Computed values

We ran DFT-r2SCAN on substitutional Sb on the Te site (SbTe) (next to 2 Cd and 2 Zn) in Zn3CdSTe3 in Pmm2, #25 (1 in every 12 substituted) and found that its lattice parameter a is 4.189 Å, its unit-cell parameter b is 8.656 Å, its cell parameter along the c axis is 6.050 Å and its ΔV/V (per-atom volumes) is -0.415 %. We ran DFT-r2SCAN on ZnMg3Ca2 in R-3m, #166 and found that its lattice parameter a is 6.061 Å and its cell parameter along the c axis is 14.64 Å. When substitutional Hf on the Zr site (HfZr) (site 3 of 7) in TaZr7C4N4 in Pm, #6 (1 in every 21 substituted) is calculated with DFT-r2SCAN, the lattice parameter a is 7.794 Å, the unit-cell parameter b is 3.212 Å, the cell parameter along the c axis is 7.862 Å, the average distance from the impurity site to the 6 nearest atoms is 2.294 Å and the ΔV/V (per-atom volumes) is -0.140 %. When substitutional Cd on the Zn site (CdZn) in ZnPdCoO4 in Imma, #74 (1 in every 4 substituted) is calculated with DFT-r2SCAN, the lattice parameter a is 5.768 Å, the unit-cell parameter b is 5.874 Å, the cell parameter along the c axis is 8.871 Å, the average distance from the impurity site to the 4 nearest atoms is 2.132 Å and the ΔV/V (per-atom volumes) is 2.627 %.